Computed values

Q: What does HSE06 ΔSCF on r2SCAN geometries give for an In atom (neighbours O at 2.04, 2.07, 2.13 and 2.14 Å; nearest metal Ga at 3.05 Å; 2.18 Å from the defect) at an O vacancy (charge +2; the missing O was bonded to 1 In, 1 Ga and 1 Zn; nearest metals Ga at 1.8 Å, Zn at 1.8 Å, In at 2.2 Å, Zn at 2.8 Å and Zn at 3.3 Å) in reduced-density amorphous InGaZnO$_4$ (ρ = 5.53 g cm⁻³) (remark: not checked against measurements; a learned potential made the glass; without the cell's charged background, about 0.2 eV higher per unit of positive charge)?
A: The core-level In 3d binding-energy shift (relative to its element's mean in the defect-free film) is 0.78 eV.